Simulation summary

clean (111) surface of iridium, N atom (bonded to H, C and N) of intact adsorbed benzotriazole, adsorbate coverage of 0.98 per nm² by PBEsol ΔSCF on r2SCAN+rVV10 geometries (remark: not checked against measurements) => core-level N 1s binding-energy shift (relative to N bonded to H, C and N in gaseous benzotriazole, after adding the adsorbate-free surface's work function) -1.68 eV
amorphous ternary oxide containing indium and gallium in a mole ratio of 1 to 5, O atom (bonded to 3 In and 1 Ga; to 2 In and 1 Ga without the defect; 2.48 Å from the defect) at interstitial H (charge -1; as H on metal; nearest metals Ga at 1.6 Å, In at 2.5 Å, Ga at 3.0 Å, Ga at 3.2 Å and Ga at 3.5 Å) by HSE06 on r2SCAN geometries (remark: such values missed their lab check; a learned potential made the glass; usually not the lowest form at this charge) => C_Q(¹⁷O) 1.53 MHz
C-for-O substitution in a metal-insulator-metal structure of orthorhombic Hf0.5Zr0.5O2 with TiN(111) contacts, 1.4 angstrom from the electrode's outer atomic plane at interface no. 1, bonding partners 3 Ti and 1 Zr, 6.3×10¹³ per square centimetre by LAK (remark: one site in one model; the defect moves or rebonds away from this site; far spins add noise; not checked against measurements) => formation energy E_form at the metal electrode's Fermi level (chemical potentials from graphite and the O2 molecule) 3.63 eV
the gas-phase reaction WCl5(OH2) → WCl5 + H2O by r2SCAN-D4//PBE0-D3(BJ) (remark: this method missed its lab check; spin-orbit coupling is treated only roughly) => enthalpy of bond dissociation at 298 K 61.2 kJ/mol
amorphous InGaZnO4 generated with a cooling rate of 3 K/ps, metal with a share of the trapped electrons at an O vacancy holding one H (charge -1; with two electrons trapped on metals) by LAK on r2SCAN geometries (remark: such values missed their lab check, which had only other elements; a learned potential made the glass; some sites may ionize in a larger cell; some sites include a lasting rearrangement of the glass; most sites are probably less stable than at charge +1) => average absolute ¹¹⁵In quadrupole coupling constant C_Q over 16 sites occupied by In 252 MHz, lower end of the range of ¹¹⁵In C_Q magnitudes at 16 indium sites 118 MHz, max abs(C_Q) for ¹¹⁵In over 16 sites where that atom is In 419 MHz, variability (1 SD) in the magnitude of the ¹¹⁵In QCC (C_Q) across 16 In-occupied sites 100 MHz, mean magnitude of the ¹¹⁵In quadrupolar coupling constant C_Q over the 4 sites coordinated by 3 O 346 MHz, mean magnitude of the ¹¹⁵In quadrupolar coupling constant C_Q over the 4 sites coordinated by 4 O 212 MHz
gas-phase reaction HfI4 + H2S → HfI3(SH) + HI by transition-state theory on PBE0-D3(BJ) (remark: not checked against measurements; the barrier from the reactants' complex may be much higher) => log10 of the pseudo-first-order rate constant in s⁻¹ at 100 Pa of co-reactant and 200 °C -2.6, log10 of the pseudo-first-order rate constant in s⁻¹ at 100 Pa of co-reactant and 300 °C -1.5, log10 of the pseudo-first-order rate constant in s⁻¹ at 100 Pa of co-reactant and 400 °C -0.8
C54-titanium disilicide, In substitutional on Ti (In_{Ti}) by r2SCAN meta-GGA (remark: not checked against measurements) => lowest eigenvalue of the elastic dipole tensor (positive for lattice expansion) 5.6 eV, median of the three elastic dipole tensor eigenvalues (positive when the crystal tends to expand) 10.9 eV, largest eigenvalue of the defect force-dipole tensor (positive when the defect expands the lattice) 13.5 eV
amorphous In-Ga-Zn oxide (In:Ga:Zn = 1:2:1), O atom (of a hydroxyl; neighbours Ga at 2.05 Å (which has 5 O), In at 2.15 Å (3 O); H at 0.969 Å; 0.97 Å from the defect) at interstitial H (charge -1; as a hydroxyl; nearest metals Ga at 2.4 Å, In at 2.5 Å, Ga at 3.0 Å, In at 3.3 Å and Ga at 3.3 Å) by HSE06 on r2SCAN geometries (remark: such values missed their lab check; a learned potential made the glass; metals trap two of the electrons, and in HSE06 such forms are almost never as stable as charge +1; includes a lasting rearrangement of the glass) => C_Q(¹⁷O) -6.45 MHz, asymmetry parameter of the nuclear quadrupole interaction 0.73